Task: estimate the DFT (LDA) result for monoclinic Ge2PSbTe6 (space group Pm) (remark: doubtful: it includes the strain energy of another functional's geometry).
Answer: mixing energy relative to GeSbTe3 and GePTe3 in the P21/m structure 9.665 meV/atom